Calculations on Sc$_5$O$_7$ (101) (C2/m) with r²SCAN yield an E$_{surf}$ of 1.28 J/m². With LAK, we obtain for ordered Mg$_{0.5}$Zn$_{0.5}$P$_2$ (P4$_1$) a volume per atom of 21.8 Å³ per atom. Calculations on Ti$_5$WAlSnO (Pmn2$_1$) with PBEsol yield a compression modulus of 158 GPa. With r2SCAN+rVV10, we obtain for TlDySe$_2$ (0001) (R$\bar{3}$m) (remark: 4f levels left out) an E$_{vac}$ − E$_{VBM}$ (semilocal DFT) of 3.69 eV and an electron affinity (semilocal DFT) of 2.44 eV. With r²SCAN, we obtain for Fe$_2$Ga (P4/mmm) a net spin moment of 0.00 μB per atom. With r²SCAN, we obtain for Ni$_{17}$Al$_{12}$Si$_{20}$ (I$\bar{4}$3m) a formation energy per atom of -0.50 eV atom⁻¹. With r²SCAN, we obtain for Co$_4$Ge (R$\bar{3}$m) a net spin moment of 1.37 μB per atom. With r²SCAN, we obtain for the (001) surface of Nd8O9Se3 (C2/m) (remark: on (001), C next to Nd, H to O) an energy barrier for dissociating gaseous CH$_4$ on the surface (r²SCAN) of 1.41 eV, an activation barrier E$_a$ for CH$_4$(ads) dissociation calculated with the r2SCAN functional of 1.56 eV, a r2SCAN transition-state energy for CH$_4$ dissociation of 1.41 eV and a dissociative chemisorption energy of CH$_4$ with fragments on neighbouring sites at the r²SCAN level of 1.32 eV. With optB86b-vdW, we obtain for Ba2PtI2 (R-3m) a mass per unit volume of 5.76 g cm⁻³ and a formation energy ΔE$_{cp}$ relative to the most competing phases of 166 meV atom⁻¹. Calculations on Li$_3$In$_3$Ga$_2$Nb$_4$O$_8$ (P$\bar{3}$) with r²SCAN yield a formation energy ΔE$_{cp}$ relative to the most competing phases of 26 meV atom⁻¹. Calculations on EuY$_7$Si$_7$O$_{24}$(PO$_4$) (P1) with r²SCAN yield a formation energy per atom of -3.41 eV atom⁻¹. With G0W0 with spin-orbit coupling, we obtain for ordered Na$_{0.5}$Li$_{0.5}$ZnAs (I$\bar{4}$2d) a calculated electronic band gap of 1.04 eV. With r2SCAN+rVV10, we obtain for antifluorite Li$_2$Te (111) (Fm$\bar{3}$m) (against: InP) an E$_{vac}$ − E$_{VBM}$ (semilocal DFT) of 4.63 eV and an electron affinity (semilocal DFT) of 1.77 eV. With HSE06, we obtain for Na$_7$Mg$_8$CdOF$_{23}$ (P1) a calculated E$_g$ (with SOC) of 5.06 eV. With PBE0, we obtain for Ta$_2$VO$_6$ (P4$_2$/mnm) a net spin moment of 0.00 μB per atom. Calculations on CaNi$_{15}$Zn$_{24}$ (P$\bar{1}$) with r²SCAN yield a compression modulus of 115 GPa. Calculations on Cd3Se2S (Immm) with r2SCAN+rVV10 yield a shear modulus of elasticity of 37 GPa and a Young's modulus of 96 GPa. With r²SCAN, we obtain for Zr$_2$Sn (210) (Pnma) an E$_{surf}$ of 1.50 J/m². Calculations on CuBe$_3$ (20$\bar{2}$1) (P6$_3$/mmc) with r²SCAN yield a work function Φ of 5.04 eV. Calculations on Ba$_2$Nb$_7$O$_{10}$ (I4/mmm) with r²SCAN yield a net spin moment of 0.00 μB per atom. With HSE06+D3, we obtain for Mg$_7$Ga$_8$SnSe$_{12}$S$_8$ (P3m1) a calculated electronic band gap of 0.22 eV. Calculations on MoSb$_2$O$_8$ (P$\bar{1}$) with r²SCAN yield a volume per atom of 14.6 Å³ per atom. Calculations on GaGe3As4 (P4332) with r2SCAN+rVV10 yield a formation energy per atom of -0.04 eV atom⁻¹. With r²SCAN, we obtain for ScZr$_2$N (P$\bar{3}$m1) a formation energy per atom of -1.04 eV atom⁻¹.